1. Mg2Na2PSb (P4mm, no. 99): BLYP lowest zone-center optical phonon frequency (negative if imaginary) 44.23 1/cm